Calculated properties

hybrid DFT (HSE06) run on Au₂CoNi₃Pd (Imm2) finished: largest spin moment on one atom = 2.324 μB
optB88-vdW run on (101)-oriented BaCl₄Pb surface (P4/mmm), 12.2 Å thick layer finished: surface energy = 0.34 J/m²